Calculated properties

At the AM05 level, the (11$\bar{2}$0) facet of Al2 Ga1 In1 N4 (P3m1) (6.5 Å slab) shows a computed band gap of 1.44 eV. According to PBEsol, the (11$\bar{2}$0) facet of Hg4 S5 Zn1 (R3m) (8.3 Å slab) has an ionization potential of 5.74 eV.